We ran HSE06 + SOC on orthorhombic ordered Bi₂Se₁.₅S₁.₅ [Pmc2₁, #26] and found that its relaxation-time-normalized electrical conductivity of the undoped crystal at 600 K is 0.00012 ×10¹⁸ per Ω m s and its relaxation-time-normalized electrical conductivity of the undoped crystal at 900 K is 0.0074 ×10¹⁸ per Ω m s. We ran r2SCAN on trigonal MgInAlF₆ [P312, #149] (remark: signs depend on the cell's orientation) and found that its piezoelectric coefficient d14 is 2.6 pC/N and its piezoelectric coefficient d22 is -5.2 pC/N. When holes in Sr2Sb [I4/mmm] is calculated with r2SCAN + SOC (remark: The undoped crystal's own electrons and holes change the coefficient by 10 μV/K or more up to 10²⁰ per cm³ at 300 K, up to 10²¹ at 600 K and up to 10²¹ at 900 K, and the second set's often at heavier doping and lower temperature too. Those values, of which some even have their sign reversed, hang on the overlap, and on giving electrons and holes the same relaxation time. r2SCAN can close a real gap. HSE06 gives these bands no gap), the thermoelectric power (TEP) at 600 K with doping of 1e+18 per cubic centimetre is -1 μV/K, the thermoelectric power (TEP) at 600 K with doping of 1e+19 per cubic centimetre is -1 μV/K, the thermoelectric power (TEP) at 600 K with doping of 1e+20 per cubic centimetre is 5 μV/K and the thermoelectric power (TEP) at 600 K with doping of 1e+21 per cubic centimetre is 15 μV/K. We ran r2SCAN+rVV10 on In2S5 [Cc] and found that its average In vibrational frequency ω_av is 112 1/cm and its average S vibrational frequency ω_av is 240 1/cm. When Y3Mg3IrCuAl [P-6] is calculated with PBEsol + SOC, the ħω_ph at 50% of cumulative ρ(77 K) is 9.3 meV. We ran r2SCAN+rVV10 on monoclinic SnI₂O₆F₂ [P2₁, #4] and found that its spontaneous electric polarisation (P_s) is 2.8 μC cm⁻², its upper limit of the energy barrier to polarisation reversal is 4.6 meV/atom, its polar well depth ΔE per atom (upper bound) is 4.6 meV/atom, its ideal polarisation reversal field (upper limit) is 27.9 MV/cm and its total-energy difference E(nonpolar reference) − E(polar) is 4.6 meV/atom. When monoclinic BaFe₂Se₃ [Pm, #6] is calculated with r2SCAN+rVV10, the rms atomic displacement of barium per Cartesian direction at 0 K is 0.048 Å, the rms atomic displacement of iron per Cartesian direction at 0 K is 0.046 Å and the rms atomic displacement of selenium per Cartesian direction at 0 K is 0.048 Å. When triclinic BiMnO(AsO₄) [P1̄, #2] is calculated with r2SCAN+U and HSE06, the optical permittivity ε_opt is 3.94, the ε_ionic is 9.62, the optical refractive index is 1.98, the birefringence is 0.105, the below-bandgap Fresnel reflectance is 0.109 and the α_el is 13.2 Å³ per formula unit.